Computed values

At the DFT-HSE06 level, the (11-20) face of hexagonal calcium yttrium sulfide (CaYS2) in P6_3/mmc, hexagonal (7.7 Å film) (remark: doubtful: it includes the strain energy of another functional's geometry) shows a surface energy of 1.01 J m⁻². At the PET-OMAD-S (machine-learned potential) level, the (100) face of tetragonal barium palladium aluminum silicide (BaPdAlSi2) in I-4m2, tetragonal (6.4 Å film) shows a surface energy of 0.89 J m⁻². At the DFT-PBEsol level, monoclinic Cd5S2Se2Te(010) in Cm, monoclinic (6.4 Å film) shows a surface energy of 0.37 J m⁻². According to SOGGA, cubic intermetallic PuRh3(111) in Pm-3m, cubic (6.8 Å film) (remark: doubtful: it includes the strain energy of another functional's geometry) has a surface energy of 2.30 J m⁻². At the LDA (VWN) level, the (001) surface of AgIn4 in I4/m (9.8 Å film) (remark: doubtful: it includes the strain energy of another functional's geometry) shows a surface energy of 0.40 J m⁻². At the DFT-PBEsol level, cubic intermetallic TiVRhGa(110) in F-43m, cubic (8.6 Å film) shows a surface energy of 2.24 J m⁻². According to DFT-HSE06, the (100) surface of ScCuB in Cmcm (3.4 Å film) (remark: doubtful: it includes the strain energy of another functional's geometry) has a surface energy of 2.10 J m⁻². At the DFT-r2SCAN level, the (101) face of tetragonal manganese iron fluoride (MnFe2F8) in I-42m, tetragonal (4.3 Å film) (remark: not the ground state) shows a surface energy of 0.54 J m⁻². At the DFT-PBEsol level, rhombohedral SnSi8C(11-20) in R3m, rhombohedral (5.6 Å film) shows a surface energy of 0.82 J m⁻². According to r2SCAN+SOC, rhombohedral intermetallic LaAg2Zn(11-20) in R-3m, rhombohedral (11.4 Å film) (remark: doubtful: it includes the strain energy of another functional's geometry) has a surface energy of 0.98 J m⁻². According to PET-MAD-S 1.6 (machine-learned potential), trigonal SnGe3C2(11-20) in P3m1, trigonal (7.2 Å film) has a surface energy of 1.07 J m⁻². According to optPBE-vdW, tetragonal intermetallic Pt2NiCu3(001) in I4_1/amd, tetragonal (16.5 Å film) (remark: doubtful: it includes the strain energy of another functional's geometry) has a surface energy of 1.73 J m⁻². At the DFT-PBEsol level, rhombohedral intermetallic PtNi2Cu3(0001) in R-3m, rhombohedral (6.3 Å film) shows a surface energy of 1.68 J m⁻². At the DFT-HSE06 level, monoclinic intermetallic LaZnGa3(001) in P2_1/m, monoclinic (5.7 Å film) (remark: doubtful: it includes the strain energy of another functional's geometry) shows a surface energy of 0.68 J m⁻². According to DFT-PBEsol, rhombohedral intermetallic Ti7Sn4(10-11) in R-3m, rhombohedral (9.5 Å film) has a surface energy of 1.78 J m⁻². According to PET-OMat-S (machine-learned potential), the (010) surface of Ca2Ir2InSn3 in Cm (8.7 Å film) has a surface energy of 0.96 J m⁻². At the HISS level, tetragonal AgLaOSe(100) in P4/nmm, tetragonal (4.1 Å film) (remark: doubtful: it includes the strain energy of another functional's geometry) shows a surface energy of 0.71 J m⁻². At the r2SCAN+SOC level, the (0001) face of rhombohedral palladium tin antimonide (Pd2Sn4Sb) in R-3m, rhombohedral (9.5 Å film) (remark: doubtful: it includes the strain energy of another functional's geometry) shows a surface energy of 0.64 J m⁻². According to DFT (LDA), the (101) surface of YRuSb2 in P4/nmm (11.8 Å film) (remark: doubtful: it includes the strain energy of another functional's geometry) has a surface energy of 1.21 J m⁻². According to r2SCAN+D3(BJ)-ATM, trigonal intermetallic Pu2TaRh9(0001) in P-3m1, trigonal (6.8 Å film) has a surface energy of 2.11 J m⁻². According to DFT-r2SCAN, the (100) face of orthorhombic rubidium palladium selenide (Rb2PdSe2) in Immm, orthorhombic (3.8 Å film) has a surface energy of 0.55 J m⁻². At the DFT-r2SCAN level, orthorhombic Ga(010) in Cmcm, orthorhombic (12.0 Å film) shows a surface energy of 0.72 J m⁻². Experiment gives Ga (Cmce) a mean surface energy of 0.767 J/m² (283 to 293 K). According to rMS-RPBEl, the (11-20) face of hexagonal yttrium palladium arsenide (Y2PdAs2) in P6_3mc, hexagonal (8.5 Å film) (remark: doubtful: it includes the strain energy of another functional's geometry) has a surface energy of 1.15 J m⁻². At the DFT-r2SCAN level, the (0001) surface of MoRu2 in P63/mmc (19.6 Å film) shows a surface energy of 2.17 J m⁻². At the DFT-HSE06 level, the (001) face of orthorhombic palladium gallium germanide (Pd8Ga2Ge) in Immm, orthorhombic (11.4 Å film) (remark: doubtful: it includes the strain energy of another functional's geometry) shows a surface energy of 1.45 J m⁻². According to DFT-HSE06, the (110) surface of Ta3Nb4Mn in P4/mmm (4.5 Å film) (remark: doubtful: it includes the strain energy of another functional's geometry) has a surface energy of 2.04 J m⁻². According to DFT-HSE06, the (10-10) surface of Mg2Y3In in P-3m1 (9.1 Å film) (remark: doubtful: it includes the strain energy of another functional's geometry) has a surface energy of 1.19 J m⁻². At the DFT-HSE06 level, the (11-20) surface of CaZnSbH in R3m (6.4 Å film) shows a surface energy of 0.50 J m⁻². According to DFT-PBEsol, the (100) face of tetragonal calcium indium arsenide (CaInAs) in P4/nmm, tetragonal (12.5 Å film) has a surface energy of 0.80 J m⁻². According to DFT-PBEsol, tetragonal intermetallic V2Sn(100) in I4/mmm, tetragonal (6.5 Å film) has a surface energy of 2.18 J m⁻². At the r2SCAN+rVV10 level, tetragonal intermetallic TiNbMnRu(110) in P4mm, tetragonal (15.0 Å film) shows a surface energy of 3.15 J m⁻². According to BEEF-vdW, cubic intermetallic YbSn3(111) in Pm-3m, cubic (5.3 Å film) (remark: doubtful: it includes the strain energy of another functional's geometry) has a surface energy of 0.53 J m⁻².